Computed values

## Cs₂YGaI₆ (space group Fm3̄m, No. 225)
r2SCAN+rVV10 results
occupation n_5p per Cs atom: 6.0
mean energy of the filled cesium 5p states measured from the valence band edge: -8.31 eV
occupation n_4d per Y atom: 1.8
occupation n_4s per Ga atom: 1.9
mean energy of the filled gallium 4s states measured from the valence band edge: -3.30 eV
occupation n_4p per Ga atom: 1.2

## CsBaSiO3(OH) (space group P21)
r2SCAN results
occupation n_5p per Cs atom: 5.9
mean energy of the filled cesium 5p states measured from the valence band edge: -6.69 eV
occupation n_5p per Ba atom: 5.9
mean energy of the filled barium 5p states measured from the valence band edge: -10.67 eV
occupation n_1s per H atom: 0.4
mean energy of the filled hydrogen 1s states measured from the valence band edge: -6.62 eV

## ordered PdIn₀.₇₅Ga₀.₂₅ (space group P4/mmm, No. 123)
r2SCAN results
width of the hyperbolic frequency range: 0.00 eV
mean ε2 over 800–2500 nm (interband only, no Drude term): 9.0

## SiTeSe (space group C2/m, No. 12)
r2SCAN+rVV10 results
remark: elastically unstable
stiffness matrix element C46: 0.4 GPa